DFT results

At the DFT-r2SCAN level, Au6AlGe (I4/mmm) shows a number of electrons in occupied 4p states per Ge atom of 2.7 and a Ge 4p-band center vs. E$_F$ (occupied states) of -4.31 eV.
According to DFT-r2SCAN, Au$_8$Ag$_2$V (P$\bar{1}$) has a number of electrons in occupied 3d states per V atom of 3.8, a V 3d-band center vs. E$_F$ (occupied states) of -1.38 eV, a number of electrons in occupied 4d states per Ag atom of 9.9, an Ag 4d-band center vs. E$_F$ (occupied states) of -4.63 eV, a number of electrons in occupied 5d states per Au atom of 9.8 and an Au 5d-band center vs. E$_F$ (occupied states) of -4.42 eV.
At the DFT-r2SCAN level, Ir$_4$CoLa$_2$As$_3$ (P$\bar{4}$m2) shows a number of electrons in occupied 5d states per Ir atom of 7.9, an Ir 5d-band center vs. E$_F$ (occupied states) of -3.36 eV, a number of electrons in occupied 4s states per As atom of 1.5, an As 4s-band center vs. E$_F$ (occupied states) of -12.58 eV, a number of electrons in occupied 4p states per As atom of 3.5 and an As 4p-band center vs. E$_F$ (occupied states) of -5.10 eV.
At the DFT-r2SCAN level, GaNi$_5$As$_2$ (Immm) shows a number of electrons in occupied 3d states per Ni atom of 8.9, a Ni 3d-band center vs. E$_F$ (occupied states) of -2.14 eV, a number of electrons in occupied 4s states per Ga atom of 1.4, a Ga 4s-band center vs. E$_F$ (occupied states) of -7.27 eV, a number of electrons in occupied 4p states per Ga atom of 2.4 and a Ga 4p-band center vs. E$_F$ (occupied states) of -4.00 eV.